GaInO₆Sc₂ (space group P3̄m1), +2% (0001) biaxial strain / DFT (PBEsol) / strain perpendicular to the (0001) plane: -1.351 %
CoFe₂MnNi₄ (space group Pmmm) / DFT (PBEsol) / total magnetic moment per atom: 1.63 μB per atom
GeO₆Si₂ (space group C2), +0.8% (001) biaxial strain / DFT (PBEsol) / strain-induced change in total energy: 0.217 meV per atom / average in-plane stress (tensile positive): 0.595 GPa
Se₄SnZr (space group P2/m) / r2SCAN+rVV10 (remark: doubtful: it includes the strain energy of another functional's geometry) / enthalpy of formation: -0.95 eV/atom